Crystal, Symmetry, Case, Theory, Cubic anharmonicity of the forces at classical thermal amplitudes as a percentage of the harmonic term, Percentage of the inverse lifetime of heat-carrying phonons due to four-phonon collisions, 100 × κC/(κP + κC)
Mg3NF3, Pm-3m, at 600 K, r²SCAN, 19, 24, 10
CuMnGaSe3, #8, at a temperature of 300 K, r²SCAN, 22, 17, 2
Pd2B, #58, at a temperature of 600 K, r²SCAN, 28, 18, 11
Ba3ZnNb2O9, #164, at a temperature of 300 K, r²SCAN, 14, 9, 14
spinel CoRh2S4, -, at a temperature of 300 K, r²SCAN, 16, 4, 1
Na6MnS4, #186, at a temperature of 300 K, r²SCAN, 25, 13, 27
RhSnSbO6, #102, at a temperature of 300 K, r²SCAN, 13, 5, 1
Ba3Nb2MoO9, #164, at a temperature of 600 K, r²SCAN+U, 21, 10, 15
KSn2(PO4)3, #148, at a temperature of 600 K, r²SCAN, 18, 43, 61
ScV2O6, #8, at a temperature of 300 K, r²SCAN+U, 16, 13, 16
Ce3CdAlS7, #173, at a temperature of 600 K, r²SCAN, 26, 11, 38
CaAlGeF, #129, at a temperature of 600 K, r²SCAN, 28, 17, 9